Calculated properties

HgCrO4 [Cmcm] by r²SCAN+U => density 5.84 g/cm³ [experiment: HgCrO4 (monoclinic): density = 6.06 g/cm³ (298 K)]
K2RuH6 [Fm-3m] by DFT (r2SCAN) => density 2.17 g/cm³, energy above competing phases 245 meV/atom, cohesive energy 2.47 eV/atom
KN3 [C2/m] by DFT (r2SCAN) => density 2.02 g/cm³, energy above competing phases 23 meV/atom [experiment: KN3 (I4/mcm): density = 2.038 g/cm³]
CsFePdF6 [Imma] by r²SCAN+rVV10 => density 4.61 g/cm³, energy above competing phases 4 meV/atom, cohesive energy 4.10 eV/atom [experiment: CsFePdF6 (cubic, Fd-3m): density = 4.51 g/cm³ (X-ray)]
TiSn(BO3)2 [R-3] by DFT (r2SCAN) => density 4.24 g/cm³, energy above competing phases 59 meV/atom, cohesive energy 6.24 eV/atom
Mn2CoZn2 [I4/mmm] by DFT (r2SCAN) => density 7.45 g/cm³, cohesive energy 2.99 eV/atom, states at Fermi level 0.23 per eV per atom
KHg2 [Fmmm] by DFT (r2SCAN) => density 7.66 g/cm³, energy above competing phases 10 meV/atom, cohesive energy 0.88 eV/atom, states at Fermi level 0.54 per eV per atom [experiment: KHg2 (α, KHg2 type, orthorhombic, Imma): density = 7.95 g/cm³]
CsLiMgI4 [I222] by DFT (r2SCAN) => density 3.49 g/cm³, cohesive energy 2.73 eV/atom
VMoCl6 [Fdd2] by r²SCAN+U+rVV10 => density 3.13 g/cm³
TmCo3B2 [P6/mmm] by DFT (PBE) => density 9.51 g/cm³, energy above competing phases -32 meV/atom, states at Fermi level 0.51 per eV per atom
GdMgAg2 [Fm-3m] by DFT (r2SCAN) => density 7.64 g/cm³, energy above competing phases 3 meV/atom, cohesive energy 3.12 eV/atom, states at Fermi level 0.60 per eV per atom
Fe2ZrSn [Fm-3m] by DFT (PBE) => density 8.80 g/cm³, cohesive energy 5.02 eV/atom, states at Fermi level 0.05 per eV per atom